{"compound": "a-Ga-Zn-O (cation ratio Ga:Zn = 1:2)", "system": "Ga atom (neighbours O at 1.83, 1.86, 2.00 and 2.19 Å; H at 1.67 Å; nearest metal Ga at 2.96 Å; 1.67 Å from the defect) at an O vacancy holding one H (charge 0; as H on metal; the missing O was bonded to 2 Ga and 1 Zn; nearest metals Zn at 1.7 Å, Ga at 2.1 Å, Ga at 2.1 Å, Ga at 3.4 Å and Zn at 3.4 Å)", "method": "LAK on r2SCAN geometries", "remark": "not checked against measurements; a learned potential made the glass; it may ionize in a larger cell; the isotropic part lacks core polarization; this form is never the stable one in HSE06", "A_iso(⁶⁹Ga) [MHz]": 366, "⁶⁹Ga hyperfine tensor eigenvalue closest to zero [MHz]": 346, "gallium-69 principal hyperfine parameter A of intermediate magnitude [MHz]": 347, "⁶⁹Ga hyperfine tensor eigenvalue of greatest magnitude [MHz]": 404}
{"compound": "rearranged form of hydroxylated tetragonal SrTiO3(001), SrO-ended, with OH that bridge two Sr and lattice OH, after replacing 6.6 OH per nm² by F", "system": "removal of one surface atom as TiF4(g), 1.21 nm² cell", "method": "HSE06//r2SCAN+rVV10", "remark": "not checked against measurements; an upper bound", "removal energy at the easiest site found, with any ligands taken from the surface [eV]": 7.68}
{"compound": "clean Ru(0001)", "system": "Si atom (in Cl3Si; bonded to 3 Cl, and to Ru of the surface) of the adsorbed product of the step SiCl4 → SiCl3* + Cl*, surface coverage 0.99 nm⁻²", "method": "r2SCAN on r2SCAN+rVV10 geometries", "remark": "the product may have lower forms", "net Bader charge of the silicon atom in the ground state [e]": 1.96, "Bader charge on core-ionised Si, counting the hole's positive charge [e]": 1.17, "increase in the adsorbate's Bader electron population with the core hole (an overestimate of the charge transfer)": 1.13}
{"compound": "SiO2-covered Si3N4", "system": "added Al atom (bonded to 3 N at 1.75 to 1.81 Å; 1.8 Å into the amorphous Si3N4 from the interface) at a Si dangling bond (backed by three N) with Al in place of the Si (charge 0; 1.8 Å into the amorphous Si3N4 from the interface) in a stack", "method": "HSE06 ΔSCF", "remark": "atoms' shifts narrowly missed their lab check; one small model of the interface", "Al 2p BE vs. amorphous Si3N4 VBM (calibrated to one measured line) [eV]": 73.28}
{"compound": "surface reaction SiH4* → SiH3* + H* over IrSi(011), Si-terminated, axes b < a < c, with a preadsorbed F density of 5.7 per nm²", "system": "1.57 nm² of surface per periodic cell", "method": "harmonic transition-state theory on optB88-vdW//rev-vdW-DF2", "remark": "the same calculation in rev-vdW-DF2 missed its lab check on clean surfaces' barriers; the surface itself rearranges; an adsorbed state may be short-lived; the layer rearranges into a lower form than its reference; the layer has a lower arrangement that the search missed; the saddle has no imaginary mode on a rigid slab; may be too fast, as any rise to the separated fragments isn't counted", "log10 of the reverse reaction rate per site in s⁻¹ at unit coverages and 300 °C": 4.4}
{"compound": "HfO2:Sc (Pca2₁, 6.25% cation-site substitution, 1.56% of O sites vacant for charge balance)", "system": "uniform cation-plane-crossing switching path through Pbcm (oxygen crosses), (111) film, ε_biax = -3%, one quasirandom Hf30Sc2O63 cell", "method": "LDA", "remark": "not checked against measurements", "ferroelectric switching barrier [meV per formula unit]": 130.8, "energy of the switched state referenced to the as-built state, dopants staying on the same sites [meV per formula unit]": 10.0, "switched charge density along c divided by two (Ps) [μC/cm²]": 67.5}
{"compound": "one scandium atom on free-standing graphene with a six-atom hole (one ring) whose 6 rim atoms each carry one fluorine atom", "method": "r2SCAN+rVV10", "remark": "this method missed its lab check", "transition-state energy relative to the isolated atom, for passage through the sheet [eV]": -1.96, "ΔETS for passing through the sheet (ref. bulk Sc) [eV]": 2.24, "energy difference between the penetration transition state and an adatom on the pristine sheet, positive if the transition state is higher [eV]": -0.40}
{"compound": "CO on Br/Mo(110) at an Br precoverage of 6.2 atoms/nm²", "system": "1.12 nm² of surface per periodic cell", "method": "RPBE//rev-vdW-DF2", "remark": "the same calculation in rev-vdW-DF2 missed its lab check on clean surfaces", "adsorption energy, with more negative values meaning stronger binding [eV]": -1.36, "ΔΔE_ads vs. clean surface (positive = weaker binding) [eV]": 0.09}
{"compound": "the reaction IrO(hfac)* → IrO* + hfac* on Ir(100)", "system": "hfac: hexafluoroacetylacetonate", "method": "harmonic transition-state theory on r2SCAN+rVV10//rev-vdW-DF2", "remark": "the same calculation in rev-vdW-DF2 missed its lab check on barriers; the saddle is mainly another motion than the bond's breaking", "log10 of the forward rate constant in s⁻¹ at 200 °C": 7.6, "log10 of the forward rate constant in s⁻¹ at 300 °C": 8.5, "log10 of the forward rate constant in s⁻¹ at 400 °C": 9.2, "log10 of the reverse reaction rate per site in s⁻¹ at unit coverages and 300 °C": -1.6}
{"compound": "SiH3SiHSiH3 adsorbed on Si-terminated NbSi2(10-12) precovered with 7.8 CH3O per nm²", "system": "1.53 nm² cell", "method": "RPBE//rev-vdW-DF2", "remark": "the same calculation in rev-vdW-DF2 missed its lab check on clean surfaces; the surface itself rearranges; the layer rearranges into a higher form than its reference, and a lower one may exist; an adsorbed state may be short-lived", "ΔΔE_ads vs. clean surface (positive = weaker binding) [eV]": 3.12}
{"compound": "cubic Y2O3", "space_group": "Ia-3", "system": "N on O's site, net spin 0 μB at charge +1 and 1 μB at charge 0", "method": "HISS", "remark": "one charge is never the lowest (negative U); the spin is unsure; a lower electronic state was found; one vibration describes it poorly; such values missed their lab check", "SHR in charge state +1, from the geometry of charge state 0": 28, "effective phonon energy ħΩ in charge state +1, along the +1/0 configuration coordinate [meV]": 78, "SHR in charge state 0, from the geometry of charge state +1": 110, "effective phonon energy ħΩ in charge state 0, along the +1/0 configuration coordinate [meV]": 41}
{"compound": "Si(100)-(2×1), with one H on each dimer atom", "system": "reaction Si-H* + Ti(NMe2)4 → Si-NMe2* + TiH(NMe2)3 (ligand's swap with surface hydrogen), 1.18 nm² cell", "method": "HSE06-D3(BJ)//r2SCAN+rVV10", "remark": "its k-points omit Γ, so the gap may be too wide", "calculated energy gap of the unreacted thin slab including surface states [eV]": 2.12, "E_HOMO (slab, vs. vacuum, before reaction) [eV]": -5.50, "slab LUMO energy relative to vacuum before the reaction step [eV]": -3.38, "calculated electronic gap of the thin slab model with its surface states following the reaction and release of any volatile product [eV]": 2.05, "position of the slab's highest filled level on the vacuum scale following the reaction and release of any volatile product [eV]": -5.18, "lowest unoccupied orbital energy of the slab on the vacuum scale after the step, once any gaseous product has left [eV]": -3.13}